Computed values

Formula & Space group & System & Theory & Remark & Result \\
\hline
wurtzite-stannite Cu2ZnGeS4 & Pmn21 & Ge vacancy & r2SCAN with HSE06 band edges & - & number of unpaired electrons (q = +2) 0.00; number of unpaired electrons (q = +1) 1; number of unpaired electrons (q = 0) 0.00; number of unpaired electrons (q = -2) 2; number of unpaired electrons (q = -3) 1 \\
SrCu$_{2}$GeS$_{4}$ & P3$_{2}$21 & N incorporated on the S sublattice, on the 6c site with fractional coordinates (0.1, 0.77, 0.5) & r2SCAN with HSE06 band edges & - & number of unpaired electrons (q = 0) 1; number of unpaired electrons (q = -1) 0.00 \\
Ba2BiInSe5 & Cmc21 & N on Se's site, site 4a at 0 0.04 0.63 & r2SCAN+rVV10 with HSE06 band edges & further charges may be stable & number of unpaired electrons (q = 0) 1; number of unpaired electrons (q = -1) 0.00 \\
1T-platinum disulfide & P$\bar{3}$m1 & P incorporated on the S sublattice & r2SCAN+rVV10 with HSE06 band edges & - & number of unpaired electrons (q = 0) 1; number of unpaired electrons (q = -1) 0.00 \\
Cu$_{2}$MgSiSe$_{3}$S & Cm & Co incorporated on the Mg sublattice & r2SCAN with HSE06 band edges & - & number of unpaired electrons (q = 0) 3; number of unpaired electrons (q = -1) 2 \\
Ba$_{4}$AgAuO$_{6}$ (barium silver gold oxide) & Cmcm & missing Ag atom & r2SCAN with HSE06 band edges & further charges may be stable & number of unpaired electrons (q = 0) 1; number of unpaired electrons (q = -1) 0.00 \\
RbIn$_{5}$S$_{8}$ (rubidium indium sulfide) & C2/m & N incorporated on the S sublattice, atomic position 4i: 0.08, 0, 0.63 & r2SCAN with HSE06 band edges & - & number of unpaired electrons (q = +3) 0.00; number of unpaired electrons (q = +2) 1; number of unpaired electrons (q = +1) 0.00; number of unpaired electrons (q = -1) 0.00 \\
C4H6AgN3 & I-42d & N vacancy, site 8d at 0.02 0.25 0.12 & r2SCAN+rVV10 with HSE06 band edges & - & number of unpaired electrons (q = +1) 0.00; number of unpaired electrons (q = 0) 1; number of unpaired electrons (q = -1) 0.00 \\
Cd$_{2}$SeS & P3m1 & N incorporated on the S sublattice & r2SCAN+rVV10 with HSE06 band edges & - & number of unpaired electrons (q = +2) 1; number of unpaired electrons (q = +1) 0.00; number of unpaired electrons (q = 0) 1; number of unpaired electrons (q = -1) 0.00 \\
AgHg$_{2}$AlTe$_{4}$ (silver mercury aluminum telluride) & I$\bar{4}$2m & Ni incorporated on the Al sublattice & r2SCAN+rVV10 with HSE06 band edges & - & number of unpaired electrons (q = +1) 0.00; number of unpaired electrons (q = 0) 3; number of unpaired electrons (q = -1) 2 \\
calcite-type magnesium carbonate & - & F incorporated on the O sublattice & r2SCAN with HSE06 band edges & - & number of unpaired electrons (q = +1) 0.00; number of unpaired electrons (q = 0) 1; number of unpaired electrons (q = -1) 0.00 \\
γ-GaSe & R3m & Sb on Se's site, site 3a at 0 0 0.29 & r2SCAN+rVV10 with HSE06 band edges & - & number of unpaired electrons (q = 0) 1; number of unpaired electrons (q = -1) 0.00 \\
K$_{2}$AgSb$_{3}$O$_{9}$ & Pn$\bar{3}$ & missing Sb atom & r2SCAN with HSE06 band edges & - & number of unpaired electrons (q = +1) 0.00; number of unpaired electrons (q = -1) 0.00; number of unpaired electrons (q = -2) 1 \\
L-Mg$_{2}$NF & - & missing F atom & r2SCAN with HSE06 band edges & - & number of unpaired electrons (q = +1) 0.00; number of unpaired electrons (q = 0) 1; number of unpaired electrons (q = -1) 0.00 \\
Ag2TiF6 & P42/mnm & F vacancy, site 4f at 0.25 0.25 0 & r2SCAN with HSE06 band edges & - & number of unpaired electrons (q = +1) 0.00; number of unpaired electrons (q = 0) 1; number of unpaired electrons (q = -1) 0.00 \\
Ca$_{2}$LaNbO$_{6}$ (calcium lanthanum niobium oxide) & Pc & Cr incorporated on the Nb sublattice & r2SCAN with HSE06 band edges & - & number of unpaired electrons (q = +1) 0.00; number of unpaired electrons (q = 0) 1; number of unpaired electrons (q = -1) 2; number of unpaired electrons (q = -2) 3 \\
K$_{2}$AuP (potassium gold phosphide) & Cmcm & Mn incorporated on the Au sublattice & r2SCAN+rVV10 with HSE06 band edges & - & number of unpaired electrons (q = +1) 5; number of unpaired electrons (q = 0) 4 \\
Hg2(AsO4)F & C2/c & Co on Hg's site, site 8f at 0.15 0.39 0.84 & r2SCAN with HSE06 band edges & - & number of unpaired electrons (q = +1) 4; number of unpaired electrons (q = 0) 3 \\
ZnGaAlO$_{4}$ (zinc gallium aluminum oxide) & Imma & Mg incorporated on the Al sublattice & r2SCAN with HSE06 band edges & further charges may be stable & number of unpaired electrons (q = 0) 1; number of unpaired electrons (q = -1) 0.00 \\
half-Heusler YPdSb & - & missing Sb atom & r2SCAN with HSE06 band edges & - & number of unpaired electrons (q = +1) 0.00; number of unpaired electrons (q = 0) 1 \\
pyrite-type SnO2 & Pa-3 & V on Sn's site & r2SCAN with HSE06 band edges & further charges may be stable & number of unpaired electrons (q = +1) 0.00; number of unpaired electrons (q = 0) 1 \\
La$_{2}$Pd$_{2}$O$_{5}$ (lanthanum palladium oxide) & P4$_{2}$/m & Hf incorporated on the La sublattice & r2SCAN with HSE06 band edges & further charges may be stable & number of unpaired electrons (q = +1) 0.00; number of unpaired electrons (q = 0) 1 \\
Sc$_{2}$GeTe$_{4}$ & C2/m & Mn incorporated on the Ge sublattice & r2SCAN+rVV10 with HSE06 band edges & Its formation energy is below zero at every Fermi level, so either the crystal takes up this defect in bulk, or a competing phase that would limit it isn't listed & number of unpaired electrons (q = 0) 5 \\
SrCa5S6 & C2/m & Li on Ca's site, site 4g at 0 0.33 0 & r2SCAN with HSE06 band edges & - & number of unpaired electrons (q = +1) 0.00; number of unpaired electrons (q = 0) 1; number of unpaired electrons (q = -1) 0.00 \\
Ba$_{3}$Si$_{2}$As$_{4}$ & C2/c & Ge incorporated on the As sublattice, on the 8f position with (x, y, z) = (0.25, 0.2, 0.29) & r2SCAN+rVV10 with HSE06 band edges & - & number of unpaired electrons (q = +1) 0.00; number of unpaired electrons (q = 0) 1; number of unpaired electrons (q = -1) 0.00 \\
Sm-Au-Bi compound Sm$_{3}$Au$_{3}$Bi$_{4}$ & I$\bar{4}$3d & Bi interstitial & r2SCAN+rVV10 with HSE06 band edges & - & number of unpaired electrons (q = +3) 0.00; number of unpaired electrons (q = +2) 1; number of unpaired electrons (q = +1) 0.00 \\
3C-silicon carbide & - & In incorporated on the Si sublattice & r2SCAN with HSE06 band edges & further charges may be stable & number of unpaired electrons (q = 0) 1; number of unpaired electrons (q = -1) 0.00 \\
YScO$_{2}$(O$_{2}$) & Cm & S incorporated on the O sublattice, site 2a: 0.78 0 0.66 & r2SCAN with HSE06 band edges & - & number of unpaired electrons (q = +4) 0.00; number of unpaired electrons (q = +3) 1; number of unpaired electrons (q = +2) 0.00; number of unpaired electrons (q = 0) 0.00 \\
tetrabasic lead sulfate (Pb$_{5}$O$_{4}$(SO$_{4}$)) & - & Cl incorporated on the O sublattice, 4e Wyckoff site, (x, y, z) = (0.14, 0.67, 0.21) & r2SCAN with HSE06 band edges & further charges may be stable & number of unpaired electrons (q = +1) 0.00; number of unpaired electrons (q = 0) 1 \\
MgZn2(AsO4)2 & P21/c & Si on As's site & r2SCAN with HSE06 band edges & - & number of unpaired electrons (q = +2) 1; number of unpaired electrons (q = +1) 0.00; number of unpaired electrons (q = 0) 1; number of unpaired electrons (q = -1) 0.00 \\
zircon-type yttrium arsenate & I4$_{1}$/amd & Y-on-As antisite defect & r2SCAN with HSE06 band edges & - & number of unpaired electrons (q = +4) 0.00; number of unpaired electrons (q = +3) 1; number of unpaired electrons (q = +2) 0.00; number of unpaired electrons (q = +1) 1; number of unpaired electrons (q = 0) 0.00; number of unpaired electrons (q = -1) 1 \\
orthorhombic silver gallium sulfide & - & N incorporated on the S sublattice, site 4a: 0.06 0.61 0.65 & r2SCAN with HSE06 band edges & - & number of unpaired electrons (q = 0) 1; number of unpaired electrons (q = -1) 0.00 \\